Computed values

| compound | system | method | remark | electron-impact ionisation rate coefficient for Maxwellian electrons at kT = 2 eV [m³/s] | electron-impact ionisation rate coefficient for Maxwellian electrons at kT = 3 eV [m³/s] | electron-impact ionisation rate coefficient for Maxwellian electrons at kT = 5 eV [m³/s] | electron-impact ionisation rate coefficient for Maxwellian electrons at kT = 10 eV [m³/s] |
|---|---|---|---|---|---|---|---|
| gaseous CI3 | name: triiodomethyl radical | binary-encounter-Bethe (BEB) theory on Hartree-Fock orbitals with an ωB97M-V threshold | not checked against measurements | 1e-15 | 6.8e-15 | 3.6e-14 | 1.5e-13 |